DFT results

Calculations on SnSb2Te4 in #160 with r²SCAN+rVV10 yield a shear modulus G of 20 GPa and a modulus of elasticity in tension of 50 GPa. Calculations on Al4As2S3 in #5 with r2SCAN meta-GGA yield a shear modulus G of 32 GPa and a modulus of elasticity in tension of 79 GPa. Calculations on ZnNi3O7 in R-3 with r2SCAN meta-GGA yield a shear modulus G of 50 GPa and a modulus of elasticity in tension of 131 GPa. Calculations on BaCa2O3 in #164 with r2SCAN meta-GGA yield a shear modulus G of 58 GPa and a modulus of elasticity in tension of 146 GPa. With r2SCAN meta-GGA, we obtain for Sc3TaS7 in #148 a shear modulus G of 35 GPa and a modulus of elasticity in tension of 86 GPa. With r²SCAN+rVV10, we obtain for ZnN2O2F4 in #12 a shear modulus G of 22 GPa and a modulus of elasticity in tension of 58 GPa. With r2SCAN meta-GGA, we obtain for YSbO4 in #13 a shear modulus G of 71 GPa and a modulus of elasticity in tension of 178 GPa. Calculations on Cu2ZnTi2Ta2O12 in #16 with r²SCAN+U yield a shear modulus G of 110 GPa and a modulus of elasticity in tension of 284 GPa. Calculations on KAu8Ga14 in #164 with r²SCAN+rVV10 yield a shear modulus G of 12 GPa and a modulus of elasticity in tension of 33 GPa. With r2SCAN meta-GGA, we obtain for La4Si3 in #220 a shear modulus G of 31 GPa and a modulus of elasticity in tension of 77 GPa. Calculations on ZnSnO2F2 in Pmmm with r2SCAN meta-GGA yield a shear modulus G of 63 GPa and a modulus of elasticity in tension of 165 GPa. With r²SCAN+D4, we obtain for B2SeS in #164 a shear modulus G of 36 GPa and a modulus of elasticity in tension of 88 GPa. With r2SCAN meta-GGA, we obtain for Na2GdYSe4 in R-3m a shear modulus G of 27 GPa and a modulus of elasticity in tension of 67 GPa. Calculations on K2HfTe2Br in #164 with r²SCAN+rVV10 yield a shear modulus G of 18 GPa and a modulus of elasticity in tension of 46 GPa. Calculations on Co4Ni3Cu in P-6m2 with r2SCAN meta-GGA yield a shear modulus G of 87 GPa and a modulus of elasticity in tension of 230 GPa. Calculations on Al3SiS6 in #174 with r2SCAN meta-GGA yield a shear modulus G of 19 GPa and a modulus of elasticity in tension of 47 GPa. Calculations on CuNi3O4 in #139 with r²SCAN+U yield a shear modulus G of 92 GPa and a modulus of elasticity in tension of 239 GPa. With r2SCAN meta-GGA, we obtain for YPaO4 in #141 a shear modulus G of 88 GPa and a modulus of elasticity in tension of 232 GPa. Calculations on Li2BeSiS4 in #112 with r2SCAN meta-GGA yield a shear modulus G of 28 GPa and a modulus of elasticity in tension of 73 GPa. Calculations on Sr2Pd9Sb3 in #15 with r2SCAN meta-GGA yield a shear modulus G of 33 GPa and a modulus of elasticity in tension of 88 GPa. With r²SCAN+rVV10, we obtain for CsRbCdSiSe4 in #23 a shear modulus G of 12 GPa and a modulus of elasticity in tension of 31 GPa. With r²SCAN+rVV10, we obtain for TlCu3In7Te12I in #146 a shear modulus G of 11 GPa and a modulus of elasticity in tension of 30 GPa. Calculations on Sr3La2Al2O7(O2)2 in #15 with r2SCAN meta-GGA yield a shear modulus G of 65 GPa and a modulus of elasticity in tension of 167 GPa. With r2SCAN meta-GGA, we obtain for LaNdRhIrO6 in #146 a shear modulus G of 64 GPa and a modulus of elasticity in tension of 173 GPa. With r2SCAN meta-GGA, we obtain for NiSi4P3 in R3m a shear modulus G of 53 GPa and a modulus of elasticity in tension of 137 GPa. With r²SCAN+rVV10, we obtain for K2InGaSn4 in #19 a shear modulus G of 29 GPa and a modulus of elasticity in tension of 69 GPa. Calculations on Ta2Si4O13 in #150 with r2SCAN meta-GGA yield a shear modulus G of 32 GPa and a modulus of elasticity in tension of 83 GPa. Calculations on BaCaLa2O2F6 in #99 with r2SCAN meta-GGA yield a shear modulus G of 40 GPa and a modulus of elasticity in tension of 105 GPa. Calculations on Si3N4 (trisilicon tetranitride) in #176 with r2SCAN meta-GGA yield a shear modulus G of 110 GPa and a modulus of elasticity in tension of 276 GPa. As measured, Si3N4 (phase not stated) has a shear modulus of 123 GPa (isotropic average) and a Young's modulus of 304 GPa (ceramic, sintered). With r2SCAN meta-GGA, we obtain for BeMoO4 (beryllium molybdate) in #152 a shear modulus G of 21 GPa and a modulus of elasticity in tension of 43 GPa. Calculations on pilsenite (Bi4Te3) with r²SCAN+D4 yield a shear modulus G of 14 GPa and a modulus of elasticity in tension of 37 GPa. With r²SCAN+rVV10, we obtain for AuIn4Te2 in #164 a shear modulus G of 8 GPa and a modulus of elasticity in tension of 22 GPa.